Computed values

pyrochlore Sn₂Nb₂O₇ | r2SCAN meta-GGA | 11 component of the elastic stiffness tensor in Voigt notation: 250 GPa | 12 component of the elastic stiffness tensor in Voigt notation: 104 GPa | 44 component of the elastic stiffness tensor in Voigt notation: 95.5 GPa
cesium europium bromide (Pnma) | r²SCAN+rVV10 | mean atoms-in-molecules (AIM) charge on Cs: 0.86 e | mean atoms-in-molecules (AIM) charge on Eu: 1.53 e | mean atoms-in-molecules (AIM) charge on Br: -0.79 e